First-principles data

Formula	Space group	Functional	E_hull [meV atom⁻¹]	Atomisation energy per atom [eV per atom]	Mass per unit volume [g/cc]	Formation energy with SOC [eV per atom]
KAg2BiCl6	R3	r²SCAN+rVV10	34	2.98	4.12	-1.170